Calculated properties

Compound	Symmetry	System	Theory	Result
GdAs23Te12Se24	Cm	-	r2SCAN+rVV10	modulus of rigidity 19 GPa; Young's modulus 46 GPa
Mg9CdZn10O20	Pm	-	DD-r2SCANH with spin-orbit coupling	calculated band gap E_g 4.85 eV
Li12Mg3Hf2Zr7N18	Cm	-	HSE06	calculated band gap in the presence of spin-orbit coupling 2.86 eV
(201)-oriented KHf2S4 surface	Pnma	-	r²SCAN	surface energy 0.57 J m⁻²
SrAl2C2	P63/mmc	-	r²SCAN	magnetic moment per atom 0.00 Bohr magnetons per atom
CeBiMg2Mo6O24	P21	(001) surface, on: anion	r²SCAN	energy of adsorption E_ad of H bound to an anion -2.86 eV
TaW6Pt	P4/nmm	-	r²SCAN	formation enthalpy -0.15 eV/atom
BaCH4	Pnma	neutral Ba vacancy, Ba-rich	r²SCAN	energy of formation 3.04 eV
BaLa2Se4	I-42d	-	r2SCAN+rVV10	formation enthalpy -2.38 eV/atom
Bi4InTe7	P-3m1	-	r2SCAN+rVV10	crystal density 7.50 g/cm3; ΔE vs. competing phases 19 meV/atom; atomization energy per atom 2.81 eV/atom; DOS at E_F 0.33 per eV per atom
TiRuIrAl	F-43m	-	r²SCAN	crystal density 10.99 g/cm3; atomization energy per atom 6.51 eV/atom
(10-11)-oriented K3Pd8Hg surface	P63/mmc	-	r²SCAN	surface energy 0.85 J m⁻²